{"formula": "AgCu6Ni", "sg": "#6", "case": "neutral boron at an interstitial site, simulation box of 32 atoms", "xc": "r2SCAN+rVV10", "density of states N(E) averaged over approximately E_F ± 0.4 eV [states/eV per atom]": 0.359}
{"formula": "TlIn4I5", "sg": "C2/m", "xc": "r²SCAN", "calculated largest spacing between adjacent energy levels near the Fermi level [eV]": 1.278, "calculated occupied-unoccupied gap [eV]": 1.278}
{"formula": "Ti4WRh3", "sg": "P4/mmm", "xc": "TM", "calculated band gap E_g [eV]": 0.00}
{"formula": "ordered MgS0.6Se0.4", "sg": "#71", "xc": "CAM-B3LYP", "calculated band gap E_g [eV]": 5.90}